monoclinic Ti7Hf4MgN12 (space group P2/m, monoclinic) by r2SCAN -> atomic volume 10 A^3/atom
sulvanite Cu3NbTe4 (space group P-43m) by r2SCAN -> ρ 6.22 g/cm3, energy relative to competing phases -101 meV atom⁻¹, atomization energy per atom 3.76 eV atom⁻¹
BaNiO3 (space group R-3m) by r2SCAN -> shear modulus 47 GPa, Young's modulus E 124 GPa
mcconnellite (cuprous chromite), (01-12) slab by RPBE (remark: on (01−12), next to Cr) -> RPBE energy barrier for dissociative chemisorption of CO2(g) 1.91 eV, ETS for CO2 dissociation in RPBE 1.91 eV, RPBE dissociative adsorption energy of CO2 (adjacent fragments) 0.92 eV
ilmenite nickel titanate(10-14) surface (space group R-3, rhombohedral), on: cation by r²SCAN+U (remark: with the H2O split) -> Ead of H2O on a metal(loid) cation -1.32 eV, adsorption energy difference (CO minus H2O) at a metal or metalloid cation site 0.67 eV
(NO2)8(IF6)(PF6)7 (space group Cmmm) by HSE06+D3 -> formation energy -1.8 eV atom⁻¹
trigonal Al2PbS3 (space group P-31m, trigonal) by r2SCAN -> total magnetic moment per atom 0.0 Bohr magnetons per atom
cubic Cd7HgTe8 (space group F-43m, cubic) by r²SCAN+rVV10 -> formation energy -0.5 eV atom⁻¹
orthorhombic RhBiBa2O5 (space group Cmcm, orthorhombic) by r²SCAN+rVV10 -> ρ 7.66 g/cm3, energy relative to competing phases 47 meV atom⁻¹, atomization energy per atom 5.02 eV atom⁻¹
holmium stannate pyrochlore by r²SCAN+rVV10 -> B0 196 GPa
orthorhombic FeHfSi (space group Pnma, orthorhombic), ISPIN = 1 by r2SCAN -> ρ 10.17 g/cm3, atomization energy per atom 5.89 eV atom⁻¹, density of states at the Fermi energy 0.244 per eV per atom
trigonal Sn4Cu5Ni2Ge2Sb2 (space group P-3m1, trigonal) by r2SCAN -> formation energy 0.0 eV atom⁻¹